Ge3Os4Si3 in C222, no. 21; HSE; theoretical minimum vertical band gap: 1.383 eV
Nb3Si5C8 in P3m1, +2.4% uniaxial strain along [1-100]; r²SCAN; V/N: 12.0 Å3/atom
HfZr2SiC4 in P3m1; AM05 (remark: doubtful: it includes the strain energy of another functional's geometry); enthalpy of formation: -0.14 eV atom⁻¹
LaRhZn in P-62m; LDA (VWN); electronic DOS in a window of about ±0.2 eV centered on the Fermi energy: 0.506 states/eV per atom